DFT results

Q: What does HSE06 give for a tin atom occupying an antimony lattice site (SnSb) in Al1 Sb1 (space group F-43m, cubic) (remark: this charge state isn't settled)?
A: The distance between Sn and its nearest neighbor Al in the +1 charge state is 2.62 Å and the displacement of Sn from the lattice site in charge state +1 is 0.08 Å.

Q: What does PBEsol give for rutile-structured TiO2 with 2 bismuth substituted for titanium and 1 missing oxygen atom per 12 formula units (lowest-energy configuration found, zero stress, space group Pm, axes of the ideal rutile cell with a ≤ b) (remark: not checked against measurements; the rutile cell is partly reconstructed; the rutile cell can't hold a distortion that may lower it; functionals disagree on whether it's polar; the cell is polar, so this may be a frozen ferroelectric's response; undoped rutile TiO2 comes out much too soft; includes local shifts around the defects)?
A: The formal-charge ionic polarization is 17.3 μC/cm2.